When La$_{12}$Cu$_{6}$O$_{25}$ (C2) is calculated with r2SCAN+U, the D$_{calc}$ is 7.07 g/cc and the signed distance to the hull of all other phases (positive above) is 43 meV per atom.